First-principles data

According to PBE0, In3Al2P3As2 (space group R3m) (at 1.5 GPa) has a calculated direct gap E$_g$,dir of 2.225 eV.

At the HISS level, rhombohedral Hg$_3$Zn$_2$S$_4$Te (space group R3m) (on the lattice of Cd3Zn2S4Te) shows a calculated direct gap E$_g$,dir of 0.873 eV.

At the LDA level, rhombohedral PbCd$_5$Te$_6$ (space group R3) shows a calculated direct gap E$_g$,dir of 0.967 eV.

According to TASK, Mg2Cd3Se2Te3 (space group Imm2) (at 8 GPa) has a calculated direct gap E$_g$,dir of 2.802 eV.

According to GW (G₀W₀@r²SCAN), monoclinic SrCaAl$_2$Si$_2$O$_8$F$_2$ (space group C2) (-1.5% biaxial strain in the (010) plane) has a calculated direct gap E$_g$,dir of 8.343 eV.

According to vdW-DF3-opt2, hexagonal RbCsSc$_2$Se$_4$ (space group P$\bar{6}$m2) has a calculated direct gap E$_g$,dir of 1.942 eV.

At the optB88-vdW level, rhombohedral Ca$_2$BiCl (space group R$\bar{3}$m) shows a calculated direct gap E$_g$,dir of 0.379 eV.

According to HISS, NaAg2InCl6 (space group R3) (-4.5% biaxial strain in the (0001) plane) has a calculated direct gap E$_g$,dir of 3.879 eV.

According to GGA-PBEsol, Mg2ZnO3 (space group Cmcm) has a calculated direct gap E$_g$,dir of 3.384 eV.

At the DD-RSH-CAM level, trigonal Sr$_2$CaTe$_3$ (space group P$\bar{3}$m1) shows a calculated direct gap E$_g$,dir of 3.653 eV.

According to HSE06, orthorhombic YBi$_3$O$_4$Se$_2$ (space group Amm2) (-0.5% biaxial strain in the (001) plane) has a calculated direct gap E$_g$,dir of 2.596 eV.

According to HSE06+D3, cubic Kr (space group Pm$\bar{3}$n) (at 1.5 GPa) has a calculated direct gap E$_g$,dir of 8.428 eV. Experiment gives Kr (solid, Fm-3m) at ambient pressure a band gap of 11.61 eV.